First-principles data

Crystal & Case & Theory & Remark & Result \\
\hline
pristine (001) facet of C54-type TiSi2 & Cl atom (in Cl2MoO; bonded to Mo, and to Ti of the surface; Cl-Mo 2.44 Å, Cl-surface Ti 2.58 Å) of reacted MoOCl4 (split into Cl2Mo (on Si and Ti), O (on Si and Ti) and 2 × Cl (on Ti)), coverage = 0.64/nm2 & r2SCAN ΔSCF on r2SCAN+rVV10 geometries & not checked against measurements; the thin slab distorts; the surface is metastable, as it has a lower form; other products may be lower & BE(Cl 2p3/2) + Φ(adsorbate-free surface) − BE(Cl 2p3/2, Cl bonded to Mo in MoOCl4 gas) -3.73 eV; Cl 2p3/2 BE shift, initial-state part (adsorbate-free surface WF added, reference: Cl bonded to Mo in gas-phase MoOCl4) -1.57 eV; electronic relaxation part of the work-function-corrected chlorine 2p3/2 XPS shift vs. Cl attached to Mo in MoOCl4 vapour (Φ of the adsorbate-free surface added) -2.16 eV \\
(0001)-oriented wurtzite-phase ZnO, surface-hydroxylated to 5.6 bridging OH groups/nm² & surface O atom (bonded to Zn, and to C of the adsorbate; accepting an H bond from O; 0.6 Å above the adsorbate-free surface's top heavy atom) beside intact adsorbed CO2, coverage = 0.92/nm2 & r2SCAN+rVV10 & the slab has an unscreened polarization field; a bond of the surface opens & bond distance R(O–Zn) 2.02 Å; O–C(ads) bond length 1.32 Å; H···acceptor distance of the hydrogen bond accepted from O 1.56 Å \\
Ir(CH2CH)(acac)* → Ir(CH2CH)* + acac* on Ir(100) & acac: acetylacetonate & r2SCAN+rVV10//rev-vdW-DF2 & this method puts whole depositions too far uphill & energy of reaction with all species adsorbed separately 0.07 eV \\
gas-phase reaction of IrH(PF3)3 with SiH2Cl2 giving the oxidative-addition product IrH(SiH2Cl)Cl(PF3)3 & - & transition-state theory with Eckart tunneling on PBE0-D3(BJ)//ωB97X-D3(BJ) & the same calculation in ωB97M-V missed its lab check on rates; may be far slower at low pressure & log10 k_HPL at 100 °C (k in cm³/molecule/s) -17.8; log10 k_HPL at 200 °C (k in cm³/molecule/s) -17.5; log10 k_HPL at 300 °C (k in cm³/molecule/s) -17.3; log10 k_HPL at 400 °C (k in cm³/molecule/s) -17.2 \\